## Ga5P4As in R3m
PET-OMat-S (machine-learned potential) results
K_0: 72 GPa

## InB2N3 in C2/m
LDA results
mean atomic volume: 10.2 Å³/atom

## Ga8P3NAs4 in R3m, +1.5% biaxial strain in the (0001) plane, other dimensions held
GGA-PBE results
remark: doubtful: it includes the strain energy of another functional's geometry
strain energy E_s: -7.358 meV/atom

## Y2ScInN4 in Cm, -2.25% uniaxial strain along [100]
LDA results
electron effective mass m*: 0.36 m_0

## GaAl2N3 in P3m1
CHGNet 0.3.0 (machine-learned potential) results
mean atomic volume: 11.0 Å³/atom

## LaLu2SbO6 in R32
r²SCAN results
directionally averaged hole effective mass (harmonic mean): 2.014 m_0

## ThSn in Pm-3m
GGA-PBEsol results
density of states within about 0.2 eV of the Fermi energy: 1.647 states/eV per atom
average Fermi velocity: 3.636 10⁵ m/s

## Sn3PbSeS3 in Imma
GGA-PBEsol results
K_0: 60 GPa

## Sn2Ge2SeTe3 in Pm, -1.5% uniaxial strain along [100]
GW (G0W0 from PBE) results
calculated bandgap energy: 0.24 eV

## sillimanite (Al2SiO5), +1.6% biaxial strain in the (100) plane
r²SCAN results
directionally averaged hole effective mass (harmonic mean): 2.451 m_0
strain energy E_s: 5.252 meV/atom
average in-plane stress (tensile positive): 5.190 GPa

## PtPd2NiSi4 in Pm, -2% biaxial strain in the (001) plane
r²SCAN results
density of states within about 0.2 eV of the Fermi energy: 0.282 states/eV per atom

## MgAlCH in P4/mmm
SevenNet-l3i5 (machine-learned potential) results
lowest optical-branch frequency at the BZ center (negative for an imaginary mode): -585.9 cm^-1

## Ga2AlAs3 in P3m1, -1.6% biaxial strain in the (10-10) plane
GGA-PBE results
strain energy E_s: 5.381 meV/atom
average in-plane stress (tensile positive): -2.272 GPa

## InGaAl8As10 in Cm, +1% biaxial strain in the (100) plane
PET-OMat-S (machine-learned potential) results
mean atomic volume: 24.5 Å³/atom

## WMo2S6 in P3m1, -2% uniaxial strain along [11-20]
PBE0@PBE results
calculated bandgap energy: 1.99 eV

## niobia in I4/mmm
AM05 results
calculated bandgap energy: 0.85 eV
experiment: Nb2O5 (U3O8 type): band gap = 3.3 eV